Computed values

With DFT-HSE06, we obtain for a substitutional Cu impurity at the Ag site (CuAg) (14-fold site) in SrAg₆Sn₂ (#123) (site fraction 1/24) a density of electronic states g(E) within roughly 0.4 eV on either side of the Fermi level of 0.250 states/eV per atom.